Task: estimate the r2SCAN+D4 result for Mg₂CaP₂O₈ (space group P-3, #147).
Answer: average volume per atom 13 Å³/atom

Task: estimate the LDA result for Y₂NBi (space group P4/nmm, #129).
Answer: average volume per atom 22 Å³/atom

Q: What does HISS give for ScHg₂CuTe₄ (space group Cm, #8)?
A: The average volume per atom is 33 Å³/atom.

Q: What does HSE06 give for PtCu₃ (space group R-3m, #166)?
A: The average volume per atom is 13 Å³/atom.

Task: estimate the HISS result for Au2Ga2S3Se (space group C2).
Answer: average volume per atom 22 Å³/atom

Task: estimate the HSE06 result for Cu₂Co₂NiTa (space group Imm2, #44) (remark: doubtful: the cell isn't fully relaxed).
Answer: average volume per atom 13 Å³/atom

Task: estimate the r2SCAN+rVV10 result for PbMgCs₂Se₄ (space group I-42m, #121).
Answer: average volume per atom 33 Å³/atom

Q: What does r2SCAN give for Hg₃CdMgS₅ (space group R3m, #160)?
A: The average volume per atom is 25 Å³/atom.

Q: What does PBEsol give for ZnCdCs₂F₆ (space group Fm-3m, #225)?
A: The average volume per atom is 16 Å³/atom.

Q: What does LDA give for LiZrRhSn (space group F-43m) (-2.25% biaxial strain in the (001) plane)?
A: The average volume per atom is 16 Å³/atom.

Task: estimate the MACE-MPA-0 (machine-learned potential) result for Mo4WRu3 (space group P4/mmm).
Answer: average volume per atom 15 Å³/atom

Q: What does r2SCAN+rVV10 give for PbB₂HfSe₆ (space group R-3, #148)?
A: The average volume per atom is 25 Å³/atom.

Task: estimate the r2SCAN+rVV10 result for SiAsH (space group P3m1, #156).
Answer: average volume per atom 19 Å³/atom

Task: estimate the SCAN result for Ti₆N (space group P-31m, #162).
Answer: average volume per atom 15 Å³/atom

Task: estimate the PET-MAD-S 1.6+D3(BJ) (machine-learned potential) result for CuKH₂ (space group C2/m, #12) (ε_[001] = +1%, uniaxial).
Answer: average volume per atom 15 Å³/atom

Q: What does r2SCAN+D3(BJ) give for pyrochlore Hf₂La₂O₇ (space group Fd-3m, #227)?
A: The average volume per atom is 14 Å³/atom.